First-principles data

| Crystal | Symmetry | System | Method | Remark | Result |
|---|---|---|---|---|---|
| intermetallic Fe$_{2}$CoNi | P4/mmm | - | vdW-DF-C09 | - | density of states N(E) averaged over approximately E$_{F}$ ± 0.2 eV 1.440 states/eV per atom; Fermi velocity averaged over the Fermi surface 2.314 10⁵ m/s; DOS spin polarization near E$_{F}$ 41.86 %; highest spin moment of any atom 1.960 Bohr magnetons |
| ordered W$_{0.5}$Mo$_{0.5}$Si$_{2}$ | C2/m | - | MACE-MPA-0 (machine-learned potential) | - | volume 13.5 Å³ per atom |
| K8TiPbO8 | P1 | - | MACE-MPA-0 (machine-learned potential) | - | bulk modulus B 34 GPa |
| intermetallic Ni$_{3}$Sn$_{4}$ | C2/m | (0 0 1) facet, 10.2-Å-thick slab | PW91 | - | workfunction 4.07 eV |
| TaMoSe$_{4}$ (tantalum molybdenum selenide) | P-6m2 | chlorine substitutional on selenium (ClSe) (next to 3 Mo), on 1 of 16 sublattice sites | PBE+D3(BJ) | - | density of states N(E) averaged over approximately E$_{F}$ ± 0.4 eV 0.444 states/eV per atom |
| Si3Sn2Ge | Cm | - | PBEsol | - | E$_{f}$ 0.09 eV atom⁻¹ |
| HfZrSiGeO8 | P2 | - | SevenNet-0 (machine-learned potential) | - | VRH shear modulus G 48.93 GPa; Hill Young's modulus E$_{H}$ 134.6 GPa; highest Γ-point phonon frequency of the simulation cell 867.5 cm^-1; ΔE$_{mix}$ vs. C222 HfZrSi$_{2}$O$_{8}$ and C222 HfZrGe$_{2}$O$_{8}$ -0.839 meV atom⁻¹ |
| intermetallic Ru$_{3}$Ga | I4/mmm | (1 0 0) facet, 7.4-Å-thick slab | LDA | - | computed band-gap energy 0.00 eV |
| intermetallic Th$_{3}$In$_{5}$ | Cmcm | mercury substitutional on indium (HgIn) (site 2 of 3), on 1 of 20 sublattice sites | r2SCAN | - | substitution energy E$_{sub}$ 0.21 eV |
| intermetallic PtMn | P4/mmm | (1 0 1) facet, 8.9-Å-thick slab | PBEsol | not the ground state | workfunction 4.78 eV |
| TiTaGe$_{2}$Si$_{2}$ | C2 | (1 0 0) facet, 4.3-Å-thick slab | PBE | - | density of states N(E) averaged over approximately E$_{F}$ ± 0.2 eV 0.429 states/eV per atom |
| GeSb$_{2}$Te$_{4}$ (GST124) | R3m | 2D form, layer count 1 | LDA | doubtful | electron affinity χ 4.91 eV |
| 4H-SiC | P63mc | Bi substituting for Si (site 1 of 2), 1 in 16 | PBEsol | - | lattice parameter a 3.125 Å; c-axis lattice parameter 10.20 Å; mean distance between the dopant and its 4 nearest neighbours 2.151 Å; volumetric strain based on volume per atom 4.133 % |
| BiSb$_{3}$STe$_{3}$Se$_{2}$ | Cm | - | MACE-MPA-0 (machine-learned potential) | doubtful: it includes the strain energy of another functional's geometry | ΔE$_{mix}$ vs. Cm BiSb$_{3}$STe$_{5}$ and Cm BiSb$_{3}$SSe$_{5}$ 17.95 meV atom⁻¹ |
| TiWC (titanium tungsten carbide) | P3m1 | - | PBEsol | - | E$_{f}$ -0.51 eV atom⁻¹ |
| ordered Ga$_{0.5}$Al$_{0.5}$P | P3m1 | (11-20) facet, 7.8-Å-thick slab | PBE | - | electron affinity χ 3.92 eV |
| alpha-Al2O3 | R-3c | neutral O vacancy, 40-atom cell, Al-rich | PBEsol | doubtful: it includes the strain energy of another functional's geometry | defect formation energy 1.79 eV |
| K$_{2}$AgAs (potassium silver arsenide) | Cmcm | - | PBEsol | - | VRH shear modulus G 11.88 GPa; Hill Young's modulus E$_{H}$ 30.39 GPa; Hill-averaged Poisson ratio 0.279; longitudinal sound speed in the polycrystalline material 3.222 km s⁻¹; isotropic aggregate V$_{S}$ 1.784 km s⁻¹; Debye temperature Θ$_{D}$ from the average sound velocity 192.6 K |
| SrZnPF | P4/nmm | (1 0 0) facet, 8.1-Å-thick slab | PBE | - | ⟨d$_{NN}$⟩ 2.397 Å; film thickness (nucleus to nucleus) 6.337 Å; shortest interatomic distance 2.325 Å |
| SnPtS$_{2}$Se$_{2}$ | C2/m | 2D form, 2-layer | r2SCAN+rVV10 | - | electron affinity χ 5.07 eV |
| γ-CuTi-type TiAg | - | (1 0 0) facet, 10.2-Å-thick slab | LDA | doubtful: it includes the strain energy of another functional's geometry | specific surface energy 1.99 J/m2 |
| Ti$_{3}$Co$_{3}$Ge$_{2}$Si | P-6 | - | PBEsol | - | E$_{f}$ -0.73 eV atom⁻¹ |
| intermetallic TiTa | Cmmm | - | PBEsol | - | computed band-gap energy 0.00 eV |
| strontianite (strontium carbonate) | Pnma | (0 0 1) facet, 8.5-Å-thick slab | PBE+D3 | - | ionisation energy 4.05 eV |